- rhombohedral Nb-Mn compound NbMn (R-3m, rhombohedral), shear strain of +3% between the [1-100] and [0001] directions: GGA-PBE density of states within about 0.2 eV of the Fermi level 0.994 states/eV per atom, mean Fermi velocity 4.483 10⁵ m/s, energy relative to the unstrained cell 0.613 meV/atom, shear stress 0.453 GPa
- tetragonal Hg2Ca2AsSb (P4mm, tetragonal): PET-OMat-S (machine-learned potential) shear modulus (Hill average) 12.19 GPa, Young's modulus (Hill average) 32.00 GPa, elastic constant C11 50.35 GPa, elastic constant C12 9.87 GPa, elastic constant C13 14.79 GPa, elastic constant C33 87.08 GPa
- orthorhombic tin bismuth tantalum oxide Sn2BiTaO6 (Pmm2, orthorhombic): GGA-PBE volume 17.3 Å³ per atom
- hexagonal Nb4C2PS (P-6m2, hexagonal), (0001) in-plane biaxial strain of -2.4%: LDA density of states within about 0.2 eV of the Fermi level 0.419 states/eV per atom
- monoclinic cesium rubidium bromide Cs5RbBr6 (P2/m, monoclinic): PET-MAD-S 1.6 (machine-learned potential) lowest optical phonon at the zone centre (negative if imaginary) 33.79 cm⁻¹
- Cd5SeTe4 (I-4): GGA-PBEsol density 5.807 g/cm³, mean distance to the nearest neighbour 2.729 Å, lattice constant a 10.13 Å, lattice constant c 6.412 Å, mean distance from the Cd site to its 4 nearest neighbours 2.777 Å
- orthorhombic SrSi6N8 (Imm2, orthorhombic), uniaxial [001] strain of -3%: PET-OMat-S (machine-learned potential) energy relative to the unstrained cell 11.26 meV/atom, uniaxial stress, positive in tension -9.796 GPa
- hexagonal lithium beryllium antimonide LiBeSb (P6_3mc, hexagonal): PW91 formation energy -0.28 eV per atom